According to LAK with a full core hole on r²SCAN geometries, an O atom (neighbours Zn at 1.94 Å (which has 4 O), Zn at 1.98 Å (4 O), Zn at 1.99 Å (5 O), Zn at 2.15 Å (4 O); 3.55 Å from the defect) at an O vacancy (charge 0; the missing O was bonded to 4 Zn; nearest metals Zn at 1.5 Å, Zn at 1.9 Å, Zn at 2.2 Å, Zn at 2.3 Å and Zn at 3.3 Å) in amorphous oxide of In and Zn in the atomic ratio 1:3 (convolved with a 1 eV broadening function, energies calibrated on the observed peak of ZnO) (remark: such values missed their lab check; a learned potential made the glass; includes a lasting rearrangement of the glass) has an onset of the O K-edge absorption (where the cross-section reaches 0.25 Mb) of 531.73 eV, a centroid of the O K-edge absorption (over 528 to 548 eV) of 538.33 eV, a peak energy of the O K-edge absorption (1st of 3 peaks) of 534.1 eV, a peak energy of the O K-edge absorption (2nd of 3 peaks) of 537.3 eV and a peak energy of the O K-edge absorption (3rd of 3 peaks) of 544.6 eV. At the LAK with a full core hole on r²SCAN geometries level, an O atom (neighbours Zn at 1.92 Å (which has 4 O), Zn at 2.01 Å (3 O), In at 2.07 Å (5 O), In at 2.42 Å (5 O)) in amorphous InGaZnO4 of low density (5.24 g/cm³) (defect-free, quenched sample 1, 1 eV broadening, energy scale calibrated to ZnO's measured peak) (remark: such values missed their lab check; a learned potential made the glass) shows an onset of the O K-edge absorption (where the cross-section reaches 0.25 Mb) of 531.45 eV, a centroid of the O K-edge absorption (over 528 to 548 eV) of 538.46 eV, a peak energy of the O K-edge absorption (1st of 4 peaks) of 532.8 eV, a peak energy of the O K-edge absorption (2nd of 4 peaks) of 535.8 eV, a peak energy of the O K-edge absorption (3rd of 4 peaks) of 539.5 eV and a peak energy of the O K-edge absorption (4th of 4 peaks) of 543.9 eV. According to LAK with a full core hole on r²SCAN geometries, an O atom (neighbours Ga at 1.89 Å (which has 4 O), Zn at 1.97 Å (4 O), Zn at 2.01 Å (4 O), Zn at 2.04 Å (4 O); 2.21 Å from the defect) at an O vacancy (charge +2; the missing O was bonded to 2 Ga and 1 Zn; nearest metals Ga at 1.7 Å, Zn at 1.9 Å, Ga at 1.9 Å, Zn at 3.3 Å and In at 3.3 Å) in amorphous In-Ga-Zn oxide (In:Ga:Zn = 1:1:2) (1 eV broadening, energy scale calibrated to ZnO's measured peak) (remark: such values missed their lab check; a learned potential made the glass; the structure isn't a minimum in HSE06; includes a lasting rearrangement of the glass) has an onset of the O K-edge absorption (where the cross-section reaches 0.25 Mb) of 532.70 eV, a centroid of the O K-edge absorption (over 528 to 548 eV) of 538.54 eV, a peak energy of the O K-edge absorption (1st of 2 peaks) of 535.3 eV and a peak energy of the O K-edge absorption (2nd of 2 peaks) of 545.0 eV. According to r²SCAN with half a core hole, an O atom (neighbours Ga at 1.86 Å (which has 4 O), In at 2.09 Å (5 O), In at 2.17 Å (6 O), In at 2.60 Å (6 O)) in a-In–Ga–Zn–O with cation ratio In:Ga:Zn = 3:1:1 (quenched, defect-free, sample ID 3, 1 eV broadening applied, energy calibrant: measured ZnO peak) (remark: such values missed their lab check; a learned potential made the glass) has an onset of the O K-edge absorption (where the cross-section reaches 0.25 Mb) of 531.84 eV, a centroid of the O K-edge absorption (over 528 to 548 eV) of 538.74 eV, a peak energy of the O K-edge absorption (1st of 4 peaks) of 534.5 eV, a peak energy of the O K-edge absorption (2nd of 4 peaks) of 538.0 eV, a peak energy of the O K-edge absorption (3rd of 4 peaks) of 540.4 eV and a peak energy of the O K-edge absorption (4th of 4 peaks) of 543.8 eV. At the r²SCAN with half a core hole level, an O atom (neighbours Ga at 1.83 Å (which has 4 O), Zn at 1.99 Å (4 O), In at 2.13 Å (5 O)) in amorphous In-Ga-Zn oxide (In:Ga:Zn = 1:2:1) (defect-free, quenched sample 2, rearranged to a lower form, 1 eV broadening, energy scale calibrated to ZnO's measured peak) (remark: such values missed their lab check; a learned potential made the glass) shows an onset of the O K-edge absorption (where the cross-section reaches 0.25 Mb) of 531.77 eV, a centroid of the O K-edge absorption (over 528 to 548 eV) of 538.69 eV and a peak energy of the O K-edge absorption (the only peak) of 537.7 eV. At the LAK with a full core hole on r²SCAN geometries level, an O atom (neighbours Ga at 1.86 Å (which has 5 O), Ga at 1.91 Å (5 O), In at 2.15 Å (5 O)) in a-In–Ga–Zn–O with cation ratio In:Ga:Zn = 2:1:2 (quenched, defect-free, sample ID 1, 1 eV broadening applied, energy calibrant: measured ZnO peak) (remark: such values missed their lab check; a learned potential made the glass) shows an onset of the O K-edge absorption (where the cross-section reaches 0.25 Mb) of 532.21 eV, a centroid of the O K-edge absorption (over 528 to 548 eV) of 538.95 eV, a peak energy of the O K-edge absorption (1st of 3 peaks) of 534.6 eV, a peak energy of the O K-edge absorption (2nd of 3 peaks) of 538.1 eV and a peak energy of the O K-edge absorption (3rd of 3 peaks) of 541.8 eV. At the r²SCAN with a full core hole level, an O atom (of a hydroxyl; neighbours Ga at 1.86 Å (which has 5 O), Ga at 1.95 Å (5 O); H at 0.970 Å; 0.97 Å from the defect) at interstitial H (charge +1; as a hydroxyl; nearest metals Ga at 2.3 Å, Ga at 2.3 Å, Ga at 2.8 Å, Ga at 2.8 Å and Ga at 3.2 Å) in Ga2O3 in the amorphous state (convolved with a 1 eV broadening function, energies calibrated on the observed peak of ZnO) (remark: such values missed their lab check; a learned potential made the glass) shows an onset of the O K-edge absorption (where the cross-section reaches 0.25 Mb) of 534.49 eV, a centroid of the O K-edge absorption (over 528 to 548 eV) of 539.69 eV, a peak energy of the O K-edge absorption (1st of 2 peaks) of 536.1 eV and a peak energy of the O K-edge absorption (2nd of 2 peaks) of 538.5 eV. According to LAK with a full core hole on r²SCAN geometries, an O atom (neighbours Ga at 1.89 Å (which has 4 O), In at 2.07 Å (4 O), In at 2.30 Å (6 O); 2.07 Å from the defect) at an O vacancy (charge +2; the missing O was bonded to 4 In; nearest metals In at 2.1 Å, In at 2.2 Å, In at 2.6 Å, In at 2.9 Å and In at 3.5 Å) in amorphous In-Ga-Zn oxide (In:Ga:Zn = 2:1:1) (1 eV broadening, energy scale calibrated to ZnO's measured peak) (remark: such values missed their lab check; a learned potential made the glass) has an onset of the O K-edge absorption (where the cross-section reaches 0.25 Mb) of 531.28 eV, a centroid of the O K-edge absorption (over 528 to 548 eV) of 537.90 eV, a peak energy of the O K-edge absorption (1st of 3 peaks) of 533.3 eV, a peak energy of the O K-edge absorption (2nd of 3 peaks) of 536.7 eV and a peak energy of the O K-edge absorption (3rd of 3 peaks) of 538.7 eV. According to r²SCAN with a full core hole, an O atom (neighbours Ga at 1.84 Å (which has 4 O), Ga at 1.88 Å (5 O), In at 2.15 Å (6 O)) in a-In–Ga–Zn–O with cation ratio In:Ga:Zn = 1:3:2 (quenched, defect-free, sample ID 3, 1 eV broadening applied, energy calibrant: measured ZnO peak) (remark: such values missed their lab check; a learned potential made the glass) has an onset of the O K-edge absorption (where the cross-section reaches 0.25 Mb) of 532.38 eV, a centroid of the O K-edge absorption (over 528 to 548 eV) of 538.77 eV, a peak energy of the O K-edge absorption (1st of 2 peaks) of 533.8 eV and a peak energy of the O K-edge absorption (2nd of 2 peaks) of 538.0 eV. According to r²SCAN with half a core hole, an O atom (neighbours Ga at 1.86 Å (which has 4 O), In at 2.10 Å (5 O), In at 2.27 Å (6 O); 2.73 Å from the defect) at an O vacancy (charge +2; the missing O was bonded to 1 In, 1 Ga and 2 Zn; nearest metals Zn at 2.0 Å, Zn at 2.3 Å, In at 2.6 Å, Ga at 2.9 Å and Ga at 3.2 Å) in a-In–Ga–Zn–O with cation ratio In:Ga:Zn = 5:1:3 (convolved with a 1 eV broadening function, energies calibrated on the observed peak of ZnO) (remark: such values missed their lab check; a learned potential made the glass; includes a lasting rearrangement of the glass) has an onset of the O K-edge absorption (where the cross-section reaches 0.25 Mb) of 531.41 eV, a centroid of the O K-edge absorption (over 528 to 548 eV) of 538.37 eV, a peak energy of the O K-edge absorption (1st of 4 peaks) of 533.6 eV, a peak energy of the O K-edge absorption (2nd of 4 peaks) of 537.0 eV, a peak energy of the O K-edge absorption (3rd of 4 peaks) of 539.1 eV and a peak energy of the O K-edge absorption (4th of 4 peaks) of 545.6 eV. According to LAK with a full core hole on r²SCAN geometries, an O atom (neighbours Zn at 1.82 Å (which has 4 O), Zn at 1.89 Å (4 O), Zn at 1.91 Å (4 O); 2.63 Å from the defect) at an O vacancy (charge +2; the missing O was bonded to 1 Ga and 2 Zn; nearest metals Zn at 1.9 Å, Ga at 2.4 Å, Zn at 2.5 Å, Ga at 2.8 Å and Zn at 3.6 Å) in a-In–Ga–Zn–O with cation ratio In:Ga:Zn = 1:3:6 (convolved with a 1 eV broadening function, energies calibrated on the observed peak of ZnO) (remark: such values missed their lab check; a learned potential made the glass) has an onset of the O K-edge absorption (where the cross-section reaches 0.25 Mb) of 531.07 eV, a centroid of the O K-edge absorption (over 528 to 548 eV) of 538.97 eV, a peak energy of the O K-edge absorption (1st of 5 peaks) of 534.1 eV, a peak energy of the O K-edge absorption (2nd of 5 peaks) of 536.3 eV, a peak energy of the O K-edge absorption (3rd of 5 peaks) of 538.1 eV and a peak energy of the O K-edge absorption (4th of 5 peaks) of 540.6 eV. According to r²SCAN with half a core hole, an O atom (neighbours Zn at 1.99 Å (which has 4 O), In at 2.14 Å (5 O), In at 2.30 Å (5 O), In at 2.39 Å (4 O); 2.97 Å from the defect) at an O vacancy (charge 0; the missing O was bonded to 3 In and 1 Zn; nearest metals Zn at 1.5 Å, In at 2.0 Å, In at 2.4 Å, In at 2.7 Å and In at 3.4 Å) in a-In–Ga–Zn–O with cation ratio In:Ga:Zn = 3:1:2 (convolved with a 1 eV broadening function, energies calibrated on the observed peak of ZnO) (remark: such values missed their lab check; a learned potential made the glass; includes a lasting rearrangement of the glass) has an onset of the O K-edge absorption (where the cross-section reaches 0.25 Mb) of 530.61 eV, a centroid of the O K-edge absorption (over 528 to 548 eV) of 538.15 eV, a peak energy of the O K-edge absorption (1st of 2 peaks) of 534.5 eV and a peak energy of the O K-edge absorption (2nd of 2 peaks) of 537.1 eV.